Simulation summary

[r2SCAN on HSE06 geometries] wurtzite GaN (space group P63mc), Li on Ga's site next to O on N's site, charge 0, spin 1/2, about Cs symmetry, nucleus: N with 4 Ga at 1.95 to 1.96 Å, 2.99 Å from the atom with the most spin, mean of 2 alike (remark: in a test radical the isotropic part was over 25% off the all-electron value): isotropic ¹⁴N hyperfine coupling a = 4.61 MHz, axial ¹⁴N hyperfine coupling b (A∥ = a + 2b) = 2.80 MHz
[DD-PBE0 on HSE06 geometries] aluminium nitride, defect pair of substitutional Sc on the Al site and the N self-interstitial, charge 0, spin 1/2, about Cs symmetry, nucleus: N with 4 Al at 1.87 to 1.90 Å, 2.74 Å from the atom with the most spin, mean of 2 alike: isotropic ¹⁴N hyperfine coupling a = 8.83 MHz, axial ¹⁴N hyperfine coupling b (A∥ = a + 2b) = 1.97 MHz, net spin on the atom (in its Voronoi cell) = 0.036 electrons
[DD-PBE0 on HSE06 geometries] hexagonal boron nitride, defect pair of substitutional O on the N site and substitutional O on the N site, at the measured lattice, charge +1, spin 1/2, about Cs symmetry, nucleus: N with 3 B at 1.45 Å, 3.88 Å from the atom with the most spin, mean of 2 alike: isotropic ¹⁴N hyperfine coupling a = 0.78 MHz, axial ¹⁴N hyperfine coupling b (A∥ = a + 2b) = 0.18 MHz, quadrupole coupling eQVzz/h of ¹⁴N = -0.06 MHz, net spin on the atom (in its Voronoi cell) = 0.003 electrons